DFT results

BeIn2Te4 in I-4 by DD-RSH-CAM with spin-orbit coupling -> calculated lowest direct band-to-band transition energy minus band gap in DD-RSH-CAM 0.00 eV
CuAlTe2 in I-42d by strained cells' levels (r²SCAN, without spin-orbit coupling) -> electron deformation potential 2.5 eV